Simulation summary

formula	case	functional	transition-state C–Si bond length for the bond being broken [Å]	ν‡ (magnitude of the imaginary frequency, fixed slab) [1/cm]	net Bader charge of the adsorbate at the transition state [e]	ZPE difference between transition state and initial state [eV]
SiH3CH3_ad → CH3_ad + SiH3_ad on Ni-precovered NiSi2(111) (Si-term., 15.6 Ni_ad/nm²)	1.15 nm² cell	rev-vdW-DF2	2.32	184	0.02	-0.03